First-principles data

r2SCAN meta-GGA run on W substituting for Al at the Σ9 (221)[1-10] symmetric tilt grain boundary in CsCl-type RuAl, most stable site, one solute atom per 0.80 nm² finished: nearest Ru neighbor distance of the W solute = 2.49 Å, nearest Al neighbor distance of the W solute = 2.83 Å, W solute charge from Bader analysis = 0.80 e, W solute Voronoi volume = 14.3 Å^3